DFT results

AcScO3 (Imma), Sr substituting for Ac, 1 in 8
functional: DFT-LDA
remark: doubtful: the moment doesn't fit the electron count, so bands are partly filled on this k-mesh
net spin moment of the cell: 0.762 μB
largest spin moment on one atom: 0.046 μB

perovskite KNiF3, neutral potassium vacancy, 40-atom supercell
functional: r²SCAN
remark: doubtful
net spin moment of the cell: 0.003 μB
largest spin moment on one atom: 1.772 μB